Simulation summary

[r2SCAN] cubic NiCo3 in Pm-3m: B0 = 214 GPa
[r2SCAN+rVV10] monoclinic In2Se5 in C2/m: B0 = 23 GPa
[r2SCAN] orthorhombic barium indate (Ba2In2O5) in Pbca: B0 = 50 GPa
[r2SCAN+rVV10] Co2SbTe2 in P63/mmc: B0 = 64 GPa
[r2SCAN] Co3Ni13 in Amm2: B0 = 220 GPa
[r2SCAN] rhombohedral Al3PtPd3Si in R3: B0 = 180 GPa
[r2SCAN] sillimanite (Al2SiO5) in Pnma: B0 = 174 GPa; vs measured: bulk modulus 170 GPa (sillimanite, single crystal, approximate value, isothermal, high-pressure X-ray diffraction)
[r2SCAN] tetragonal Au4Pt2Ca in I4/mmm: B0 = 145 GPa